Simulation summary

Calculations on SrZnSi₂N₄ (I4̄) (using the CaZnSi₂N₄ cell parameters) with GW (G₀W₀@HSE06) yield a computed min. direct gap of 4.209 eV.

Calculations on MnFe (Cmmm) with DFT-r2SCAN (remark: doubtful: it relaxed to a cell whose proportions differ from the given one's by over 8%; without LO-TO splitting) yield a highest optical phonon frequency at Γ of 293 cm-1.

With DFT-HSE06, we obtain for MgZr₂Au (P4mm) (using the MgZr₂Rh cell parameters) an average DOS within approximately ±0.2 eV of the Fermi level of 0.326 states/eV per atom and a mean Fermi velocity ⟨vF⟩ of 5.278 10⁵ m/s.

With r2SCAN+SOC, we obtain for Zn₂AgB (R3m) an average DOS within approximately ±0.2 eV of the Fermi level of 0.209 states/eV per atom and a mean Fermi velocity ⟨vF⟩ of 9.570 10⁵ m/s.

Calculations on H₄PbNCl₃ (R3) with DFT-r2SCAN yield a volume of 19.6 A^3/atom.

With PET-OMAD-S (machine-learned potential), we obtain for Hf₂ZrC₂ (R3̄m) a second-order elastic constant C44 of 83.26 GPa, a Poisson's ratio νH in the Hill approximation of 0.237, a vL (polycrystal) of 5.291 km/s, an aggregate shear-wave velocity VS of 3.107 km/s and a θD from elastic constants of 416.9 K.

With optB88-vdW, we obtain for Sr₂Pt₂GaGe (P4mm) a volume of 24.7 A^3/atom.

With DFT (LDA), we obtain for Mg₂BN₂Cl (C2/c) an average high-frequency dielectric constant of 3.388 and a n∞ (orientational average) of 1.841.

With rev-vdW-DF2, we obtain for HgGaCl (P3m1) a hole eff. mass (directional harmonic avg.) of 0.567 m0, a Voigt–Reuss–Hill shear modulus of 4.18 GPa, a Young's modulus (Voigt–Reuss–Hill average) of 11.46 GPa, a second-order elastic constant C11 of 24.33 GPa and a second-order elastic constant C12 of 13.34 GPa.

Calculations on BaVF6 (R-3m) with r2SCAN+rVV10 (remark: doubtful) yield an effective mass of electrons of 7.69 m0.

With PET-OMat-S (machine-learned potential), we obtain for CdAl2SeTe3 (P1) (+1.5% uniaxial strain along [010]) an E_strain of 0.585 meV atom⁻¹ and a uniaxial stress (+ tensile, − compressive) of 0.405 GPa.

With r2SCAN+D3(BJ), we obtain for K₂CdGeS₄ (C2) a volume of 26.1 A^3/atom.